Task: estimate the r2SCAN molecular dynamics result for the recoil ejection of F from the surface of initially bare Si(100), with buckled dimers (p(2×2)), then modified (added F: 1.7 per nm²) (kick along the outward normal to the F atom, which has 1 F-Si bond to the surface and is outermost, 1.18 nm² cell at 0 K) (remark: this method missed its lab check on differences between elements' cohesive energies; from the kinematics of one elastic head-on hit from behind, so not a sputtering threshold).
Answer: E_min for He ions to deliver the threshold recoil 11.6 eV, E_min for Ne ions to deliver the threshold recoil 6.69 eV, E_min for Ar ions to deliver the threshold recoil 7.65 eV, E_min for Kr ions to deliver the threshold recoil 11.1 eV, E_min for Xe ions to deliver the threshold recoil 15.1 eV and threshold incident electron energy Eth for knock-on ejection 54.9 keV